DFT results

Ga3B2As5 (Cm) by GGA-PBEsol → theoretical gap between filled and empty levels 0.000 eV
InGe₁₄Si₃ (P31m), dopant pair: middle by r²SCAN → theoretical gap between filled and empty levels 0.000 eV
In₂PSb (Pmm2), tellurium-on-antimony substitution (site 1 of 4), with 25% tellurium by vdW-DF-cx → theoretical gap between filled and empty levels 0.000 eV
SnSi₅ (P3m1) by r2SCAN+rVV10 → theoretical gap between filled and empty levels 0.175 eV